Task: estimate the r²SCAN result for the complex formed by C on the O site and Nb on the Zr site in monoclinic ZrO<sub>2</sub> (P2<sub>1</sub>/c, monoclinic) (q = +3, 3-coordinate O site, point group C1).
Answer: mean distance from C to 2 O neighbours (for the defect's C) 1.487 Å and net spin moment 0 μB